We ran GGA-PBEsol on the band of the bend of OH bonded to Ga and In (one mode per cell) at the reacting site before the step O-Si(SiCl3)Cl2* + H2O → O-Si(SiCl3)Cl(OH)* + HCl (earlier: Si2Cl6 binds at O-H and loses Cl as HCl; SiCl3 = trichlorosilyl) on amorphous InGaZnO4 with 6.9 OH per nm² (1.2 nm² cell) (remark: not checked against measurements; one small patch, and a learned potential made the glass; rough, from few k-points) and found that its in-plane infrared intensity I_x + I_y per cell is 240 km/mol.

We ran HSE06 on r2SCAN geometries on an O atom (bonded to 3 In and 1 Zn at 1.96 to 2.39 Å) in amorphous multicomponent oxide with In, Ga and Zn cations in a mole ratio of 1:2:1 (defect-free, quenched sample 8) (remark: such values missed their lab check; a learned potential made the glass; the sign means little, as η is near 1) and found that its ¹⁷O quadrupolar coupling constant C_Q is -2.35 MHz.

When Si dangling bond with two Si and one O back bonds near the Si(001)/HfSiO4 interface (0.7 Å into the Si from interface 1, the upper (001) face of Si against HfSiO4, total charge 0, reaction: Si-H → H in one of that atom's back bonds) is calculated with HISS (remark: one path at one site in one model; the end is hardly a minimum; the same calculation in HSE06 missed its lab check), the activation energy for the reverse reaction, E_a,r is 0.05 eV and the energy of the final state relative to the initial state is 2.19 eV.

We ran harmonic transition-state theory on optB88-vdW//rev-vdW-DF2 on the reaction Rh(EtCp)(cod)* → Rh(cyclo[C(CHCH3)CHCHCHCH])(cod)* + H* on Rh(211) (cod: 1,5-cyclooctadiene) (remark: the same calculation in rev-vdW-DF2 missed its lab check on barriers; an adsorbate's ring lies on the surface, and has nearly left its metal) and found that its log10 k_f(200 °C) in s⁻¹ is 7.6, its log10 k_f(300 °C) in s⁻¹ is 8.5 and its log10 k_f(400 °C) in s⁻¹ is 9.1.

We ran r2SCAN+rVV10 on a single W adatom on Ta(110) with Cr in a quarter of its top layer (remark: this method missed its lab check on metal adatoms; the added element's arrangement is assumed) and found that its E_ad, free-atom reference (negative for exothermic adsorption) is -6.720 eV.

We ran r²SCAN on an O atom (bonded to 4 Zn at 1.96 to 2.09 Å) in amorphous In-Zn oxide (In:Zn = 1:5) (defect-free, quenched sample 6) (remark: such values missed their lab check; a learned potential made the glass) and found that its ¹⁷O quadrupolar coupling constant C_Q is 2.33 MHz and its asymmetry η_Q of the quadrupole coupling tensor is 0.53.

We ran r²SCAN on an unsupported (11-20) film with a thickness of 1.13 nm, made of hexagonal MoP (P-6m2) (7 atomic layers, with 5.6 Cl atoms/nm² adsorbed in an ordered layer on the top face, 300 K, current along [0001], by projection on atomic spheres) (remark: magnetic here, unlike the bulk, perhaps spuriously; functionals differ widely on its moments; the adsorbed atoms are so close that they probably repel and overlap) and found that its relative contribution of atomic layer 6 from the top (molybdenum and phosphorus) to the ballistic conductance is 13.2 % and its relative contribution of atomic layer 7 from the top (molybdenum and phosphorus) to the ballistic conductance is 18.3 %.

We ran optB88-vdW//rev-vdW-DF2 on the reaction Ti(CH3CH(CH3)O)4* → Ti(CH3CH(CH3)O)3* + CH3CH(CH3)O* on Si-terminated C54-TiSi2(111) precovered with 3.3 N(CH3)2 per nm² (1.82 nm² cell) (remark: the same calculation in rev-vdW-DF2 missed its lab check on clean surfaces' barriers; only an estimate, as no saddle converged; it binds differently on the clean surface) and found that its transition-state energy relative to that on the clean surface, both referenced to the gas phase is 1.48 eV.

When the reaction CCCC* → CCC* + C* on Al/Co-terminated CoAl(110) is calculated with r2SCAN+rVV10//rev-vdW-DF2 (remark: not checked against measurements; the energy of spin polarization is rev-vdW-DF2's; the program warned about an electronic state; the slab's lower magnetic state isn't used), the ΔE_rxn (species adsorbed separately) is -0.10 eV.

When Zr(Mg) in MgO (charge +1, 1 unpaired electron) is calculated with HSE, the distance between Zr and its 2 nearest O neighbours is 2.10 Å, the force constant k of the Zr–O stretch (2 nearest O atoms) is 6.7 eV/Å², the zirconium–oxygen separation for the 3rd to 6th closest neighbouring oxygen atoms is 2.18 Å and the spring constant for stretching between zirconium and the 3rd to 6th closest oxygen atoms is 7.1 eV/Å².

We ran DD-r2SCAN on a nearest-neighbor V(In)–Ga(In) pair in bixbyite In2O3 (in its lowest form at each charge) (remark: not checked against measurements) and found that its defect relaxation volume in charge state -1 at E_F = E_VBM is -8.0 Å^3, its relaxation volume ΔV_rel of the -1 charge state, Fermi energy at the conduction band edge is -13.7 Å^3, its min. slope of formation energy vs. (001) biaxial tensile strain across orientational variants of the defect, q = -1, E_F = VBM is 38 meV/%, its (dE_f/dε_∥)_max over orientations, (001) biaxial strain, tension positive, q = -1, E_F = E_VBM is 185 meV/%, its lowest slope of formation energy vs. tensile strain among defect orientations, uniaxial stress along [110], charge -1, Fermi level at the valence band maximum is 1 meV/% and its maximum strain derivative of the defect formation energy over orientations, uniaxial tension along [110], charge state -1, Fermi level at the VBM is 119 meV/%.

We ran r2SCAN+rVV10 on the reaction O-H* + Ga(NMe2)3 → O-Ga(NMe2)2* + HNMe2 (first ligand exchange) on hydroxylated (-111) surface of monoclinic HfO2, bearing 2.3 terminal and 2.3 bridging OH groups per square nanometre (1.31 nm² cell) (remark: the reference surface relaxed to a lower form; the surface rearranged as it relaxed) and found that its Bader charge of the reacting H atom at the transition state is 0.57 e, its Bader charge of the reacting Ga atom at the transition state is 1.76 e and its Bader charge of the reacting N atom at the transition state is -1.20 e.

We ran r2SCAN+rVV10//rev-vdW-DF2 on extra Br atom on Al3Sc(111) (Al/Sc termination) at a pre-existing Br coverage of 8.6 nm⁻² (1.16 nm² cell) (remark: the same calculation in rev-vdW-DF2 missed its lab check on clean surfaces) and found that its E_ads (negative if bound) is -2.32 eV and its adsorption energy relative to that on the clean surface (positive = destabilized) is 1.30 eV.

When gaseous Hf(NHtBu)(OMe)3 (name: (tert-butylamido)trimethoxohafnium) is calculated with r2SCAN-D4//ωB97X-D3(BJ) (remark: not checked against measurements; the ion is at best metastable), the adiabatic electron affinity (EA_a) is -0.46 eV and the VDE (anion) is 0.45 eV.

When an additional B atom in a-Ta4N5 (mean over cells, without zero-point energy) is calculated with r²SCAN (remark: not checked against measurements; a most stable site has a host atom moved to another place, and a lower one may have been missed; the chain of hops may not join up in DFT; for H in metallic glasses such barriers are mostly above the measured ones; a learned potential made the glass), the activation energy for diffusion Q_d is 3.03 eV.

We ran r²SCAN on tetragonal VAl3 (I4/mmm) (D022 structure, in tension along [110], other stresses relaxed) and found that its tensile Cauchy stress σ at a strain of 1% is 2.99 GPa, its tensile Cauchy stress σ at a strain of 2.5% is 7.03 GPa, its tensile Cauchy stress σ at a strain of 5% is 12.6 GPa, its tensile Cauchy stress σ at a strain of 7.5% is 17.0 GPa, its tensile Cauchy stress σ at a strain of 10% is 20.4 GPa and its tensile Cauchy stress σ at a strain of 12.5% is 22.8 GPa.